First-principles data

| Formula | System | Method | Remark | Result |
|---|---|---|---|---|
| otherwise adsorbate-free Ge(001)-(2×1) | reaction CH2CH(CH3)2* → H* + CH2C(CH3)2(g) (β-hydride elimination; the group's β H atom goes to a surface Ge atom that is two bonds from its site) at the two atoms of one dimer (Ge-CH2CH(CH3)2 and Ge-H), lateral cell area of 2.56 nm² | r2SCAN+rVV10 | - | d(H–Ge) at the TS (bond formed) 1.61 Å; transition-state interatomic distance of the C–H bond broken in the reaction 1.93 Å; R(Ge-C) in the transition-state geometry, shorter of the two bonds broken 2.16 Å; R(Ge-C) in the transition-state geometry, longer of the two bonds broken 3.14 Å; lower limit of the transition-state imaginary frequency 450 1/cm |
| otherwise clean Si0.5Ge0.5(001)-2×1, strained to the lattice of Si (−2.0%) | reaction NH* → N* + H* (decomposition of an adsorbed fragment; the group's H moves to a surface Ge atom that is bonded to its site) bridging neighbouring atoms of two dimers in one row (Si and Si), 2.36 nm² cell | r2SCAN+rVV10 | one random arrangement of the alloy; the surface rearranged as it relaxed | d(H–Ge) at the TS (bond formed) 1.70 Å; transition-state interatomic distance of the N–H bond broken in the reaction 1.76 Å; lower limit of the transition-state imaginary frequency 1089 1/cm |